First-principles data

When a (11-20) film of GdPtP (about 10 Å thick, with Y for the outermost Gd) is calculated with PBEsol+U+D3(BJ), the calculated band gap E_g is 0.00 eV.
In the lab, bulk Au4Al (cubic) shows a band gap of 0 eV (metallic, no gap). When the (010) surface plane of Au4Al (#65) (thickness t = 14.6 Å) is calculated with HSE06, the calculated band gap E_g is 0.00 eV.
When MnPdO4 (#12) is calculated with r²SCAN (remark: not the ground state), the calculated band gap E_g is 1.30 eV.
We ran HSE06 on the (100) surface plane of WPtAu (#129) (thickness t = 5.5 Å) and found that its calculated band gap E_g is 0.00 eV.
When the (100) surface plane of Nb3Si2 (#127) (thickness t = 10.1 Å) is calculated with HSE06, the calculated band gap E_g is 0.00 eV.
We ran HSE03+SOC on a (110) thin film of MgYPt2 (thickness ≈ 7 Å) and found that its calculated band gap E_g is 0.00 eV.
We ran HSE06 on the (110) surface plane of Ti3InAl2 (#123) (thickness t = 6.1 Å) and found that its calculated band gap E_g is 0.00 eV.
When the (100) surface plane of Ce2Pd2Pb (#127) (thickness t = 3.9 Å) is calculated with HSE06, the calculated band gap E_g is 0.00 eV.
We ran rev-vdW-DF2 on the (010) surface of HfZrGe2 (Pmc21) (5.3 Å film) and found that its calculated band gap E_g is 0.00 eV.
When the (110) surface plane of La2RuPd (#225) (thickness t = 5.0 Å) is calculated with HSE06, the calculated band gap E_g is 0.00 eV.
When MoReS2Te2 (Cm) is calculated with rVV10, the calculated band gap E_g is 0.00 eV.
When the (001) surface of TiCo4Ge6 (I-42m) (12.7 Å film) is calculated with HSE06, the calculated band gap E_g is 0.00 eV.
We ran HSE06 on YTeO (Cmce) and found that its calculated band gap E_g is 0.00 eV.
Measurements on bulk Cu0.75Ni0.25 (alloy, Fm-3m) find a band gap of 0 eV (metallic, no gap). We ran HSE12s on the (001) surface of NiCu3 (Pmmn) (4.3 Å film) and found that its calculated band gap E_g is 0.00 eV.
When the (11-20) surface plane of InBiTe2 (#166) (thickness t = 4.5 Å) is calculated with LDA, the calculated band gap E_g is 0.56 eV.
In experiments on bulk CoSe2 (pyrite, Pa-3), the band gap is 0 eV (a metal, no gap). When the (001) surface plane of CoSe2 (#12) (thickness t = 8.0 Å) is calculated with HSE06, the calculated band gap E_g is 0.00 eV.
When the (010) surface of Ti2V2C3 (C2/m) (4.5 Å film) is calculated with HSE06, the calculated band gap E_g is 0.00 eV.
We ran r²SCAN on NbMo4 (#87) and found that its calculated band gap E_g is 0.00 eV.
When a (10-10) thin film of Ca2MgIn6 (thickness t ≈ 11 Å (ordered-cell indices), Ga substitution at the outermost In sites) is calculated with r²SCAN, the calculated band gap E_g is 0.00 eV.
We ran HSE06 on TlTaOBr4 (#5) and found that its calculated band gap E_g is 2.15 eV.
When CoPt2Ni (#123) is calculated with MVS, the calculated band gap E_g is 0.00 eV.
We ran rVV10 on Mo3Se2S2Te2 (Cm) and found that its calculated band gap E_g is 0.61 eV.
When a freestanding sheet of CoPtSe4 (#10) (3 layers thick) is calculated with LDA, the calculated band gap E_g is 0.00 eV.
We ran HSE06 on SrSnS2 (P21/m) and found that its calculated band gap E_g is 0.88 eV.